Compound, Symmetry, Method, Result
C8H10FN3O5, "P21, #4", r²SCAN+rVV10, 44 component of the elastic stiffness tensor in Voigt notation 8.8 GPa; 55 component of the elastic stiffness tensor in Voigt notation 9.0 GPa; 66 component of the elastic stiffness tensor in Voigt notation 5.6 GPa; 15 component of the elastic stiffness tensor in Voigt notation -2.5 GPa; 25 component of the elastic stiffness tensor in Voigt notation -2.9 GPa; 35 component of the elastic stiffness tensor in Voigt notation 2.7 GPa
Y-Sc-Pt compound YScPt6, "P4/mmm, #123", r²SCAN, absorptive part of the interband relative permittivity at 3 eV 22; absorptive part of the interband relative permittivity at 5 eV 11
Nb4Cr5MnFe2, Amm2, r²SCAN, magnetization 0.13 T; spin polarization at the Fermi level -12 %
La-Zn-Al compound LaZn9Al2, "I41/amd, #141", r²SCAN, average QTAIM atomic volume of La 22.5 Å^3; average QTAIM atomic volume of Zn 16.5 Å^3; average QTAIM atomic volume of Al 11.8 Å^3
barium hafnium telluride (BaHfTe3), "Pnma, #62", r²SCAN+rVV10, ΔHf -1.44 eV/atom
SrCa3Sn12, P4/mmm, r²SCAN, absorptive part of the interband relative permittivity at 3 eV 6.2; absorptive part of the interband relative permittivity at 5 eV 5.0
C14H13BrHgI2N4, "P-1, #2", r²SCAN+rVV10, V/N 12.8 A^3/atom
AgPd(SO4)2, C2/m, r²SCAN, average spin moment per Pd atom including induced moments 1 μB